When B in place of one Ni atom 4.2 Å below the Al/Ni-terminated NiAl(110) surface is calculated with BEEF-vdW on rescaled rev-vdW-DF2 geometries (remark: the same calculation in rev-vdW-DF2 missed its lab check on pure metals), the substitutional formation energy E_f (μ_B from gaseous BH3 minus 3/2 H2, μ_Ni from ferromagnetic solid Ni) is 1.92 eV.